formula; symmetry; system; functional; remark; result
Sn2Mn3S3Se2; R3m, #160; -; PBEsol+DMFT; -; "largest lasting moment of a d shell in the paramagnet 4.320 μB; largest instantaneous moment of a d shell 4.383 μB"
Re3Fe; P63/mmc, #194; -; optPBE-vdW; doubtful; magnetic moment 0.13 μB per atom
ZnMgSe2; Pmc21; -; PET-OMAD-S (machine-learned potential); -; bulk modulus 53 GPa
MgPd5Ga2; I4/mmm, #139; using the MgPd5Cd2 cell parameters; r2SCAN+rVV10; -; density of states within about 0.2 eV of the Fermi level 0.367 states/eV per atom